First-principles data

r²SCAN gives a-HfO2 with a crystalline Os overlayer (remark: a learned potential made the glass) a work function of the parted electrode of 5.292 eV and a unrelaxed work of separation of 1.372 J/m².
r²SCAN+rVV10 with HSE06 band edges gives I-4 Ni3P(100) on Fm-3m ScN(100) (remark: this method failed a lab check: a barrier's change between two metals on one substrate) an electron barrier of 0.16 eV and a hole barrier of 0.76 eV.
HSE06+SOC predicts that the In0.375Al0.5625Ga0.0625As/In0.4375Al0.5625As0.875P0.125 heterojunction on a (110) InP substrate has an electron barrier from the first layer into the second of 0.055 eV, a hole barrier from the first layer into the second of 0.055 eV, a calculated first layer's gap of 1.431 eV and a calculated second layer's gap of 1.541 eV.
r²SCAN with HSE06 band edges gives a Zr5Si3/GaSb(001) Schottky junction (remark: this method failed a lab check: a barrier's change between two contacts on one III–V crystal; this method failed a lab check: a barrier's change between two nitrides or other such compounds on Si or Ge) an electron barrier of 0.49 eV and a hole barrier of 0.04 eV.
HSE06 predicts that Ge in place of Si at the interface of Sc3Si5(11-20) on Si(001) (1.12×10¹⁴ per cm²) (remark: an idealized interface; the same calculation in r2SCAN failed its lab check) has an energy relative to the main interface site (in place of Si, in the interior of Si) of 0.21 eV, an energy relative to the main interface site (in place of Si, in the third atomic layer of Si) of 0.18 eV, an energy relative to the main interface site (in place of Si, in the first atomic layer of Si) of 0.00 eV, an energy relative to the main interface site (in place of Si, in the first atomic layer of Sc3Si5) of -0.01 eV and an energy relative to the main interface site (in place of Si, in the interior of Sc3Si5) of 0.16 eV.
r²SCAN+rVV10 predicts that Ra(110) deposited on HfS3(001) has a shortest distance across of 3.13 Å and an interface dipole of -2.35 eV.
r²SCAN+rVV10 gives an Al(100) contact to ML phosphorene a unrelaxed work of separation of 0.642 J/m², a spacing of 2.584 Å, a work function of the contact of 4.438 eV and a change of vacuum level on adding the sheet of 0.188 eV.
r²SCAN with hybrid band edges predicts that amorphous Ta0.9Be0.1O1.43N0.61 on 4H-SiC (remark: a learned potential made the glass; this method failed a lab check: barrier for electrons) has an electron barrier of -0.26 eV.